Calculated properties

copper in #225, substitutional Co solute on the Cu site at a coherent (111) twin boundary
functional: DFT (r2SCAN)
remark: an electronic state is unsure
magnetic moment of the cobalt atom on the lattice site closest to the fault: 1.80 Bohr magnetons
m_Co away from the fault (bulk-like site): 1.83 Bohr magnetons

IrAl in #221, cobalt on an iridium site at an antiphase domain boundary lying on (110), with a shift of 1/2[1-11], after sliding sideways from the ideal structure
functional: DFT (r2SCAN)
magnetic moment of the cobalt atom on the lattice site closest to the fault: 1.08 Bohr magnetons
m_Co away from the fault (bulk-like site): 1.37 Bohr magnetons

nickel monoaluminide in #221, cobalt on a nickel site at an antiphase domain boundary lying on (112), with a shift of 1/2[11-1]
functional: DFT (r2SCAN)
magnetic moment of the cobalt atom on the lattice site closest to the fault: 1.43 Bohr magnetons
m_Co away from the fault (bulk-like site): 1.12 Bohr magnetons

titanium disilicide in #70, Co interstitial migration, axes a < b < c
functional: PBEsol on r²SCAN geometries
μ(Co) at the transition state: 0.0 Bohr magnetons

Mo in Im-3m, solute Co on the (110) surface, unreconstructed, with the step along [1-11], on the vicinal (5 4 -1) surface with terraces 11.5 Å wide, one Co per 8.1 Å of step, with Co in place of a step-edge Mo atom
functional: RPBE on rescaled PBEsol geometries
magnetic moment on the Co atom: 1.0 Bohr magnetons

pentatitanium trisilicide in #193, substitutional Co impurity at the Ti site, the lowest of the inequivalent sites
functional: optB86b-vdW on r²SCAN geometries
magnetic moment on the Co atom: 0.0 Bohr magnetons

tantalum disilicide in #180, Co diffusion by exchange with a vacancy, on Si's site, paired with a vacancy of Si
functional: RPBE on r²SCAN geometries
magnetic moment of Co in the lowest-energy state: 0.51 Bohr magnetons

aluminium in #225, pair of substitutional cobalt (replacing aluminum) and interstitial oxygen atoms, 108-site supercell, 3.37 Å apart, sharing 2 host neighbours, O beside 4 Al
functional: DFT (r2SCAN)
magnetic moment on the Co atom: 0.04 Bohr magnetons
magnetic moment on the O atom: 0.00 Bohr magnetons